First-principles data

compound	symmetry	system	theory	remark	CQ(⁹¹Zr) [MHz]
monoclinic ZrO2	P21/c	Nb on Zr's site next to a vacancy of O, charge 0, spin 1/2, on the O site with 4 Zr at a mean 2.21 Å, about C1 symmetry, nucleus: Zr with 6 O at 2.04 to 2.25 Å, 3.46 Å from the atom with the most spin	PBEsol on HSE06 geometries	not checked against measurements	-40.0